Sr2NdCu2GaO7 (Ima2) / r²SCAN+U / net moment without 4f moments: 0.00 μB per formula unit
Ho₂CuB₈O₁₆ (Pbam, orthorhombic) / r²SCAN+U / net moment without 4f moments: 1 μB per formula unit / magnetisation without 4f moments: 0.044 T
SmMnO3 (Pnma) / r²SCAN+U / net moment without 4f moments: 4 μB per formula unit / magnetisation without 4f moments: 0.79 T
Pr4MgCo (F-43m) / DFT (r2SCAN) / net moment without 4f moments: 0.00 μB per formula unit
Pr₂CoPtO₆ (P2₁/c, monoclinic) / r²SCAN+U / net moment without 4f moments: 0.00 μB per formula unit
ErMn₂Ge₂ (I4/mmm, tetragonal) / DFT (r2SCAN) / net moment without 4f moments: 0.00 μB per formula unit
DyMn₆Ge₆ (P6/mmm, hexagonal) / DFT (r2SCAN) / net moment without 4f moments: 0.00 μB per formula unit
SmMn4Co8 (I4/mmm) / DFT (r2SCAN) / net moment without 4f moments: 26.28 μB per formula unit / magnetisation without 4f moments: 1.78 T / spin polarisation at Fermi level percent without 4f moments: -26
Sr₂ErNpN₄ (P2/m, monoclinic) / DFT (r2SCAN) / net moment without 4f moments: 0.00 μB per formula unit
Sm8CrTe13Cl (Cmc21) / r²SCAN+rVV10 / net moment without 4f moments: 2.98 μB per formula unit / magnetisation without 4f moments: 0.051 T / spin polarisation at Fermi level percent without 4f moments: 22
Pr₅Fe₂O₁₂ (C2/m, monoclinic) / r²SCAN+U (remark: 4f levels left out) / net moment without 4f moments: 7 μB per formula unit / magnetisation without 4f moments: 0.30 T / spin polarisation at Fermi level percent without 4f moments: 100
Tb2ZnMnO6 (P21/c) / r²SCAN+U / net moment without 4f moments: 3 μB per formula unit / magnetisation without 4f moments: 0.32 T
ErZrSb (I4/mmm, tetragonal) / DFT (r2SCAN) / net moment without 4f moments: 0.21 μB per formula unit / magnetisation without 4f moments: 0.033 T / spin polarisation at Fermi level percent without 4f moments: -16
Er₂Cu₂O₅ (Pna2₁, orthorhombic) / r²SCAN+U / net moment without 4f moments: 0.00 μB per formula unit
quadruple perovskite TmCu₃Fe₄O₁₂ (Im-3, cubic) / r²SCAN+U / net moment without 4f moments: 0.00 μB per formula unit
Ho₆FeSb₂ (P-62m, hexagonal) / r²SCAN+rVV10 / net moment without 4f moments: 0.12 μB per formula unit / magnetisation without 4f moments: 0.006 T / spin polarisation at Fermi level percent without 4f moments: 30
Tl₃Er₃US₈ (R-3m, rhombohedral) / r²SCAN+rVV10 / net moment without 4f moments: 2 μB per formula unit / magnetisation without 4f moments: 0.058 T
NdMnGe (P4/nmm) / DFT (r2SCAN) / net moment without 4f moments: 0.00 μB per formula unit
BaTm2CuO5 (Pnma) / r²SCAN+U / net moment without 4f moments: 0.00 μB per formula unit
Pr₆Fe₁₃As (I4/mcm, tetragonal) / DFT (r2SCAN) / net moment without 4f moments: 0.00 μB per formula unit
Ba2SmOsO6 (Fm-3m) / DFT (r2SCAN) / net moment without 4f moments: 0.00 μB per formula unit
Rb₂Pr₂PaSe₆ (C2/m, monoclinic) / r²SCAN+rVV10 / net moment without 4f moments: 1 μB per formula unit / magnetisation without 4f moments: 0.030 T
Ho3Pt (Pnma) / DFT (r2SCAN) / net moment without 4f moments: 0.45 μB per formula unit / magnetisation without 4f moments: 0.048 T / spin polarisation at Fermi level percent without 4f moments: 16
LiPr₂RuO₆ (P2₁/c, monoclinic) / DFT (r2SCAN) / net moment without 4f moments: 0.00 μB per formula unit